DFT results

A Li-for-C substitution in 4H-silicon carbide (4H polytype, quasi-cubic (k) C site, charge +3, Li relaxed off the site, like an interstitial beside a vacancy, no free-carrier scattering, 1e20 defects/cm³, averaged over directions) was studied in PBEsol (partly with r2SCAN force constants) + T-matrix and Boltzmann transport (remark: the same calculation in r2SCAN missed its lab check on dopants that give free carriers; from a small supercell, whose images affect the defect strongly), where its lattice thermal conductivity at room temperature with defect scattering from the mass difference only equals 420 W/(m K).